- non-crystalline In-Ga oxide of metal composition In:Ga = 1:2, O atom (bonded to 2 In and 2 Ga; 3.52 Å from the defect) at an O vacancy holding one H (charge -1; as H on metal; the missing O was bonded to 1 In and 2 Ga; nearest metals Ga at 1.7 Å, Ga at 1.9 Å, In at 2.2 Å, In at 3.2 Å and Ga at 3.5 Å): LAK on r2SCAN geometries (remark: such values missed their lab check; a learned potential made the glass; the structure isn't a minimum in HSE06; metals trap two of the electrons, and in HSE06 such forms are almost never as stable as charge +1; the sign means little, as η is near 1) ¹⁷O quadrupole coupling constant (C_Q) -2.89 MHz
- C (Fd$\bar{3}$m), carbon interstitial at the 30° Shockley partial, Burgers vector 1/6⟨112⟩, line along ⟨110⟩, glide plane (111), core structure: glide set, with its core atoms paired along the line, one defect per 10.1 Å of line: HSE06 on r2SCAN geometries (remark: not checked against measurements) equilibrium charge state q at the dislocation core for E$_F$ = E$_{VBM}$ + E$_g$/2 0.00 e, equilibrium charge state q in the bulk for E$_F$ = E$_{VBM}$ + E$_g$/2 0.00 e, core-site defect level (+1/0) above bulk E$_v$ 0.56 eV, core-site defect level (0/-1) above bulk E$_v$ 3.76 eV, core-site defect level (-1/-2) above bulk E$_v$ 4.53 eV, charge transition level ε(+1/0) in the bulk, relative to the VBM 1.13 eV
- GaAlSb2 (P-4m2), interstitial Pt, an ordered alloy: r2SCAN+rVV10 Q$_{Bader}$(Pt), q = 0 -1.27 e
- hydrolysis of the Si–O bond of Si(CH$_3$)F$_2$-OSiH$_3$ (a low-k organosilicate cluster model) in aqueous solution, pure water, 3 explicit water molecules added, associative alternative to the lowest pathway identified: DLPNO-CCSD(T)/CBS//B3LYP-D4 plus ωB97M-V/SMD solvation (remark: this method missed its lab check) Δ‡G at 25 °C (greatest increase from the reactants or any preceding local minimum) 92.1 kJ mol⁻¹
- a-InGaZnO$_4$ (6.9 OH/nm²), band of the twist of SiH2 bonded to two O (mixed with the bend of OH bonded to two Zn; one mode per cell) at the reacting site after the step O-H* + O-SiH2(NHtBu)* → (O)2SiH2* + tBuNH2 (earlier: SiH2(NHtBu)2 binds at O-H and loses NHtBu as tBuNH2), simulation cell of 1.2 nm²: rev-vdW-DF2 (remark: not checked against measurements; one small patch, and a learned potential made the glass; the product may have lower forms) IR intensity per cell with the field normal to the surface 0.2 km/mol
- gaseous Ta(NEt)Br3, name: tribromo(ethylimido)tantalum: binary-encounter-Bethe (BEB) theory on G0W0 levels//ωB97X-D3(BJ) (remark: not checked against measurements) total electron impact ionisation cross-section at 10 eV 0.0350 Å², total electron impact ionisation cross-section at 12 eV 1.03 Å², total electron impact ionisation cross-section at 15 eV 4.87 Å², total electron impact ionisation cross-section at 20 eV 11.1 Å², total electron impact ionisation cross-section at 30 eV 18.9 Å², total electron impact ionisation cross-section at 50 eV 24.5 Å²
- w-AlN, cadmium replacing aluminum, charge +1, spin 1, about C1 symmetry, nucleus: N with 3 Al at 1.85 to 1.90 Å and 1 Cd at 2.11 Å, 3.47 Å from the atom with the most spin: HSE principal component of A(¹⁴N) with the smallest absolute value -2.92 MHz, nitrogen-14 hyperfine interaction tensor eigenvalue with the middle absolute value -4.21 MHz, largest-magnitude principal component of the nitrogen-14 hyperfine interaction 17.9 MHz, core contribution to A$_{iso}$(¹⁴N) -7.77 MHz
- ALD surface step RhCl(PF₃)₂* + B* → Rh(PF₃)₂* + BCl* on Rh(111) with 23.5 nm⁻² of preadsorbed B, surface cell area 1.57 nm²: RPBE//rev-vdW-DF2 (remark: the surface itself rearranges; a bond is so stretched that an adsorbate may be little more than its pieces; the layer rearranges into a higher form than its reference, and a lower one may exist; it may split as it lands; the layer has a lower arrangement that the search missed; the barrier may be far too high, as the path may not begin at the reactant's lowest pose; the search may have missed a lower arrangement of the layer) activation energy relative to the separately adsorbed reactants 1.64 eV
- SiBrCH₃* → SiCH₃* + Br* on Si-terminated HfSi(210) (b < c < a): RPBE//rev-vdW-DF2 (remark: only an estimate, as no saddle converged; the top lies below the separated reactants or products) energy barrier for the surface reaction from the adsorbed initial state 0.06 eV
- m-HfO$_2$, fluorine-indium pair (F$_\text{O}$–In$_\text{Hf}$), O site in a shell of 3 Hf, mean radius 2.08 Å, charge states +1 and 0 with net moments of 1 μB and 0 μB respectively: DD-r2SCAN + one-dimensional multiphonon theory with HSE06 coupling (remark: the host also self-traps holes; from an extrapolated curve; near or past the s-wave limit, so it only shows fast capture; such values missed their lab check badly, and real capture can be far faster) direct MPE hole capture cross section at 300 K (initial charge 0) 4e-14 cm²
- sapphire (Al$_2$O$_3$), tantalum replacing aluminum, spin magnetic moments of 3 and 2 μB in charge states -1 and -2, respectively: r²SCAN (remark: such values missed their lab check) ΔE$_{rel}$ at q = -1, initial geometry q = -2 2.36 eV
- pristine Cu$_2$O (111) facet, Cl atom (in Cl3Si; bonded to Si, and to Cu of the surface) of reacted SiCl4 (split into Cl3Si (on Cu and O) and Cl (on Cu)), coverage 0.81 × 10¹⁴ cm⁻²: HSE06 ΔSCF on r2SCAN+rVV10 geometries (remark: not checked against measurements; another termination may be more stable; the surface is metastable, as it has a lower form; includes a rearrangement of the slab; other products may be lower; less sure, as electrons probably drifted into a level that the hole pulls down) Cl 2p3/2 core-level shift (CLS) from the line of Cl bound to Si in gas-phase SiCl$_4$ -0.77 eV
- Si0.5Ge0.5(100), with OH on each dimer's Si and H on its Ge, on alternate sides of the row, surface O atom (bonded to H and Si, and to Hf of the adsorbate; level with the adsorbate-free surface's top heavy atom) beside intact adsorbed HfCl4, coverage 0.82 per nm²: r2SCAN on r2SCAN+rVV10 geometries (remark: one random arrangement of the alloy) Bader charge on O in the ground state -1.48 e, Bader charge on O in the core-hole state, including the charge of the hole -0.93 e
- missing oxygen atom near the interface of o-HfO$_2$(100) on a-SiO$_2$, distance to interface 1 = 0.6 Å, in a-SiO$_2$, nearest neighbors 1 × Hf, 1 × Si: r²SCAN (remark: one site in one model; a metastable level in HSE06; the same calculation in HSE06 missed its lab check) thermodynamic transition level (+2/+1) with respect to the valence band maximum of orthorhombic HfO$_2$ 3.28 eV, thermodynamic transition level (+1/0) with respect to the valence band maximum of orthorhombic HfO$_2$ 2.05 eV, thermodynamic transition level (0/-1) with respect to the valence band maximum of orthorhombic HfO$_2$ 4.79 eV
- β-Si$_3$N$_4$(0001) (6.0 OH/nm², 6.0 NH/nm²), C atom (in C16H40N4Ta, which has no bond to the surface; bonded to 2 H, N and C; one of 6 alike) of reacted Ta(NtBu)(NEt2)3 (turned into C16H40N4Ta (with H from the slab, with no bond to the surface)), coverage 0.67 × 10¹⁴ cm⁻²: r2SCAN ΔSCF on r2SCAN+rVV10 geometries (remark: not checked against measurements; the surface is metastable, as it has a lower form; other products may be lower) core-level C 1s binding-energy shift (relative to C bonded to 2 H, N and C in gaseous Ta(NtBu)(NEt2)3, a mean over 6 such atoms) 0.81 eV, initial-state part of the C 1s shift (relative to C bonded to 2 H, N and C in gaseous Ta(NtBu)(NEt2)3, a mean over 6 such atoms) 1.41 eV, final-state (screening) part of the C 1s shift (relative to C bonded to 2 H, N and C in gaseous Ta(NtBu)(NEt2)3, a mean over 6 such atoms) -0.60 eV
- bare β-Ga2O3(010), ligand transfer O* + TiF4 → O-TiF3* + F*, which hands F to a top Ga atom (originally bonded to 3 O), 1.37 nm² cell: r2SCAN+rVV10 (remark: not checked against measurements; the surface is metastable, as it has a lower form) adsorption energy of the reactant in the initial state, negative when bound -3.16 eV, ΔE$_{rxn}$ (separated reactants → product) -3.19 eV
- bare TiN(100), ordered monolayer of the amine C10H6F17N (R-NH2 → RNH2*, R = 1H,1H,2H,2H-perfluorodecyl), 3.74 molecules per nm², 2 per cell: r2SCAN+rVV10 on rev-vdW-DF2 geometries (remark: not checked against measurements) energy of reaction per attached molecule starting from the unfunctionalised substrate and the gas (negative if downhill) -1.78 eV, φ (uncoated substrate) 2.78 eV
- OsAl (Pm$\bar{3}$m), vanadium replacing osmium: r²SCAN (remark: not checked against measurements) defect formation energy of dissolved V, chemical potentials fixed by bulk V and bulk Os 0.33 eV
- surface reaction MoO$_2$Br$_2$_ads → MoOBr$_2$_ads + O_ads on Mo(321) with 10.8 × 10¹⁴ cm⁻² of preadsorbed H, A = 1.11 nm²: harmonic transition-state theory on rev-vdW-DF2 (remark: this method missed its lab check on clean surfaces' barriers; it may split as it lands; a ligand has nearly left the adsorbed molecule; may be too fast, as any rise to the separated fragments isn't counted; further bonds break past the saddle) log₁₀ of the forward rate constant k$_f$ (s⁻¹) at 200 °C 7.4, log₁₀ of the forward rate constant k$_f$ (s⁻¹) at 300 °C 8.3, log₁₀ of the forward rate constant k$_f$ (s⁻¹) at 400 °C 9.0
- 4H-SiC (P63mc), La on C's site, 4H polytype, hexagonal (h) C site, charge +2, 1 unpaired electron, La relaxed off the site: HSE06 (partly with r2SCAN force constants) + T-matrix (remark: not checked against measurements; the defect's scattering is probably a little low; a charged defect's resonance can depend on the cell's size; leaves out scattering by the defect's spin or reorientation; from a small supercell, whose images affect the defect strongly) lowest resonance frequency of phonon scattering from scattering phase shifts, sharp and broad resonances alike 3.2 THz
- ferroelectric orthorhombic (Pca2_1) Hf$_{0.5}$Zr$_{0.5}$O$_2$(001) sandwiched between RuAl(110) electrodes under short-circuit conditions, 8 cation planes thick, ordered alloy, CsCl-type RuAl strained to fit the film, abrupt single-domain model, polarization counted from cubic fluorite, with 1/2 N added for each outermost cation at its top interface, polarized toward the top interface, at the interface that the polarization points toward: r2SCAN+rVV10 (remark: not checked against measurements) N(film)–Ru(electrode) contacts per unit interface area 7.6 per nm², shortest distance from a film nitrogen atom to an electrode ruthenium atom 2.08 Å, ⟨d⟩ of N(film)–Ru(electrode) contacts 2.13 Å, O(film)–Ru(electrode) contacts per unit interface area 5.0 per nm², shortest distance from a film oxygen atom to an electrode ruthenium atom 2.14 Å, ⟨d⟩ of O(film)–Ru(electrode) contacts 2.22 Å
- amorphous phase of In-Ga-Zn-O with 1:1:2 cation stoichiometry, Zn atom (bonded to 3 O; to 4 O without the defect; 3.37 Å from the defect) at an O vacancy holding one H (charge -1; as H on metal; the missing O was bonded to 1 In, 1 Ga and 1 Zn; nearest metals Ga at 1.7 Å, In at 2.2 Å, Zn at 2.4 Å, Zn at 3.1 Å and Zn at 3.2 Å): LAK on r2SCAN geometries (remark: such values missed their lab check; a learned potential made the glass; it may ionize in a larger cell; metals trap two of the electrons, and in HSE06 such forms are almost never as stable as charge +1) electric quadrupole interaction constant C_Q(⁶⁷Zn) -11.4 MHz
- gaseous Cr(CO)4(CNMe)⁺, quartet, cation of: tetracarbonyl(methyl isocyanide)chromium: r2SCAN-D4//ωB97X-D3(BJ) (remark: a ground state's spin is unsure) electronic energy of the S = 1/2 state relative to the S = 3/2 state -0.15 eV
- glassy Zr$_2$Al$_2$O$_7$, reaction Al-O + H2 → Al-H + H-O of one molecule with one Al-O bond, at one 1.86 Å bond between the attacked Al (bonded to 5 O) and the leaving O (bonded to 2 Al and 2 Zr, at 90°, 132° and 140° to the bond), selected for its low transition state: r2SCAN on r2SCAN+rVV10 geometries (remark: barely checked against measurements; a learned potential made the glass; probably about 0.2 eV too low, to judge by coupled cluster on molecules; the search is unsure in glasses with a metal) transition-state energy relative to the gas-phase molecule and pristine glass 1.38 eV, reaction barrier measured from the molecule's most stable state beside the bond 0.33 eV
- product adduct in the gas-phase ligand-exchange reaction of BHCl$_2$ with AlH$_3$ to give BH$_2$Cl and AlH$_2$Cl, singlet state: ωB97X-D3(BJ) order of the additional boron-hydrogen bond between the two reacting species from Mayer analysis 0.57, Hirshfeld fragment charge (first reactant) -0.23 e
- layered hexagonal (held flat) Zn0.67Mg0.33O with In on 8.33% of the cation sites and compensating vacancies on 4.17% of the cation sites, stress-free, one quasi-random Zn26Mg16In4O48 cell: r2SCAN+rVV10 (remark: the same calculation in HSE06 missed its lab check) computed energy band gap (counting any defect levels) 1.68 eV
- O vacancy near the interface of HfO$_2$/SiO$_2$ on the (110) surface of Si, 0.1 Å into the amorphous HfO2 from interface 2, the first interface of SiO2 with HfO2, at a site bonded to 2 Hf + 1 Si: r²SCAN (remark: one site in one model; a nearby site is lower; a lower state of another sort isn't counted; a lower structure may be missing; the same calculation in HSE06 missed its lab check) Hubbard U of the defect level, U_eff, with q = +1 as the middle charge state 0.53 eV
- glassy SnO$_2$, one Ar atom, lowest-energy interstitial site of one cell, centre 2.71 Å from the nearest pristine host atom, shortest contact with the host Ar···O 2.81 Å, static configuration: r2SCAN+rVV10 (remark: a learned potential made the glass) argon partial charge from Bader analysis -0.01 e, maximum atomic displacement of the glass 0.12 Å, deformation energy of the glass 0.08 eV
- single Al atom adsorbed on W(110) at a biaxial strain of −3%: RPBE (remark: the same calculation in r2SCAN+rVV10 missed its lab check on metal adatoms) adsorption energy referenced to the isolated gas-phase atom (negative if bound) -3.450 eV
- Ti2AlN (P63/mmc), Bi migration by the vacancy mechanism, on Al's site, paired with a vacancy of Al: optB86b-vdW on r2SCAN geometries (remark: the same calculation in r2SCAN missed its lab check; diffusion in real samples may be far faster) E$_a$ for diffusion, equilibrium c$_v$, vs. bulk Al 3.42 eV
- hexagonal La$_2$O$_3$ (P$\bar{3}$m1), vacancy-mediated beryllium diffusion on the lanthanum sublattice, path: the lowest for long-range travel within one plane, charge -4: GGA-PBEsol (remark: the pair may not be bound; not checked against measurements) diffusion energy barrier 0.85 eV
- B(CH$_3$)$_3$···N$_2$H$_4$ precursor complex on the gas-phase protolysis pathway to B(CH$_3$)$_2$(NHNH$_2$) + CH$_4$, singlet state: ωB97X-D3(BJ) H–C separation for the bond created by the reaction 2.68 Å, Mayer bond index of the H-C bond that the reaction creates 0.00